Q: What does HSE06 ΔSCF on r²SCAN+rVV10 geometries give for a C atom (bonded to H, 2 C and Zr; one of 5 alike) of intact adsorbed ZrCp(NMe2)3 on dried amorphous SiO2, with strained, exposed Si and 1.4 free OH per nm² (coverage 0.69 per nm²) (remark: its lab check passed, but had no case like this; one small patch, and a learned potential made the glass; the surface is metastable, as it has a lower form; partly dissociated, with a bond stretched by over 18%; at best metastable, as a reacted form is lower)?
A: The E_B(C 1s) (adsorbate-free surface E_vac = 0, calibrated to one experimental line) is 291.32 eV.